DFT results

r²SCAN gives HfZrTi6Si8 in Cmmm, orthorhombic (remark: doubtful: it includes the strain energy of another functional's geometry) an energy of mixing from HfTi3Si4 and ZrTi3Si4 in the Pmmm structure of 0.016 meV/atom.